Task: estimate the r²SCAN with semicore states result for a Zn atom (bonded to 4 O at 1.95 to 2.06 Å) in non-crystalline In-Zn oxide of metal composition In:Zn = 1:5 (defect-free, melt-quenched sample 2) (remark: such values missed their lab check; a learned potential made the glass).
Answer: C_Q(⁶⁷Zn) 9.9 MHz

Task: estimate the a collision-limit estimate on ωB97M(2)//PBE0-D3(BJ) result for the gas-phase reaction AlH2F → AlH2 + F (remark: not checked against measurements).
Answer: common logarithm of an upper bound on the high-pressure-limit rate constant in s⁻¹ at 200 °C -55.8, common logarithm of an upper bound on the high-pressure-limit rate constant in s⁻¹ at 300 °C -43.1 and common logarithm of an upper bound on the high-pressure-limit rate constant in s⁻¹ at 400 °C -34.2

Q: What does PBEsol give for the band of the bend of GeH bonded to three Ge (4 modes per cell) at the reacting site after the step PH3(g) → PH2* + H* (at two bonded surface atoms (bare Ge and bare Ge)) on otherwise hydrogen-terminated Ge(110) surface (supercell cross-section 1.4 nm²) (remark: not checked against measurements; the product may have lower forms)?
A: The infrared intensity per cell for polarization perpendicular to the surface is 1.5 km/mol.

Q: What does r²SCAN+rVV10 give for a vacuum-separated Hf0.5Zr0.5O2 (111) slab containing 10 cation layers and constructed from the monoclinic structure (space group P21/c) (plane-by-plane Hf/Zr ordering, uncovered surfaces) (remark: not checked against measurements)?
A: The cation sublattice layer spacing L1–L2 (L1 at the face with the higher vacuum level E_vac) is 2.819 Å, the cation sublattice layer spacing L2–L3 (L1 at the face with the higher vacuum level E_vac) is 2.830 Å, the cation sublattice layer spacing L3–L4 (L1 at the face with the higher vacuum level E_vac) is 2.827 Å, the cation sublattice layer spacing L4–L5 (L1 at the face with the higher vacuum level E_vac) is 2.825 Å, the cation sublattice layer spacing L5–L6 (L1 at the face with the higher vacuum level E_vac) is 2.825 Å and the cation sublattice layer spacing L6–L7 (L1 at the face with the higher vacuum level E_vac) is 2.826 Å.

Q: What does r²SCAN+rVV10//rev-vdW-DF2 give for the reaction CNH2* → NH2* + C* on Si/Ti-terminated C54-TiSi2(131) (axes a < b < c) (remark: the same calculation in rev-vdW-DF2 missed its lab check; the surface itself rearranges)?
A: The transition-state energy relative to the adsorbed reactant is 1.10 eV.

Q: What does optB88-vdW//r²SCAN+rVV10 give for the reaction O-H* + Ru(EtCp)2 → O-Ru(EtCp)* + EtCpH (Ru(EtCp)2 = bis(ethylcyclopentadienyl)ruthenium) at a full inhibitor layer of CF3COOH (bound by CF3COOH + OH* → C2O2F3* + H2O; 3.4 per nm²) on amorphous SiO2 with 4.1 OH per nm² (1.45 nm² cell) (remark: not checked against measurements; one patch of a glass that a learned potential made; the separated products may be too high; the slab has a lower form)?
A: The ΔE_r for non-interacting reactants going to non-interacting products is 1.99 eV.

Task: estimate the r2SCAN result for a Ga atom (bonded to 4 O; 3.69 Å from the defect) at interstitial H (charge -1; as H on metal; nearest metals Zn at 1.8 Å, In at 1.8 Å, Ga at 2.5 Å, Ga at 3.1 Å and In at 3.2 Å) in amorphous In-Ga-Zn-O (In:Ga:Zn = 2:2:1) (remark: not checked against measurements; a learned potential made the glass; usually not the lowest form at this charge; without the cell's charged background, about 0.2 eV higher per unit of positive charge; with the core hole its sign may differ).
Answer: Ga 1s BE shift (initial state only) vs. mean Ga BE of the defect-free film -0.24 eV and change in the atom's initial-state Ga 1s binding energy on introducing the defect -0.05 eV

Task: estimate the rev-vdW-DF2 result for the band of the bend of NH bonded to two Si (the highest in wavenumber of 3 such; one mode per cell) at the reacting site after the step N-H* + SiMe3Cl → N-SiMe2Cl* + CH4 on β-Si3N4(0001) covered with NH2 (6.0 nm⁻²) and NH (6.0 nm⁻²) (supercell cross-section 1.5 nm²) (remark: such values missed their lab check in r2SCAN+rVV10; the product may have lower forms).
Answer: harmonic frequency 1260 1/cm